DFT results

InxAl1−xN (x = 0.3125)/GaN interface on GaN(0001) | HSE06 + SOC | ΔE_c (GaN relative to In0.3125Al0.6875N): 0.211 eV | calculated bandgap of GaN: 3.22 eV
Zn0.5Cd0.5Se/Cd0.3125Mg0.6875S0.3125Se0.6875 on InP(001) | HSE06 + SOC | ΔE_c (Cd0.3125Mg0.6875S0.3125Se0.6875 relative to Zn0.5Cd0.5Se): 0.486 eV | ΔE_v (Zn0.5Cd0.5Se relative to Cd0.3125Mg0.6875S0.3125Se0.6875): 0.631 eV | calculated bandgap of Zn0.5Cd0.5Se: 1.75 eV | calculated bandgap of Cd0.3125Mg0.6875S0.3125Se0.6875: 2.87 eV